BEEF-vdW run on NiAs-type IrSn in P63/mmc, +1.5% biaxial strain in the (11-20) plane, other dimensions held finished: density of electronic states g(E) within roughly 0.2 eV on either side of the Fermi level = 0.422 states/eV per atom, mean Fermi velocity ⟨v_F⟩ = 7.180 10⁵ m/s, strain energy = 8.949 meV/atom, average in-plane stress (σ_xx + σ_yy)/2 (tensile > 0) = 4.574 GPa
MACE-MPA-0 (machine-learned potential) run on Au4Cr in I4/m finished: V/N = 17.6 Å3/atom
rVV10 run on SSeSi in Ima2 finished: effective mass of electrons = 0.74 m₀
rVV10 run on C10H6Cl2N2S2 in P-1, at 2 GPa (remark: without LO-TO splitting) finished: highest optical phonon frequency at Γ = 3162 cm^-1